Zr3TaS8 in R-3m, neutral S interstitial, 24-atom cell by r²SCAN+D3(BJ) => DOS near EF (about ±0.4 eV) 0.327 states/eV per atom
TiCsSeS2 in P-1, no. 2, (100)-oriented surface, slab thickness = 5.4 Å by AM05 => CBM depth below vacuum 3.4 eV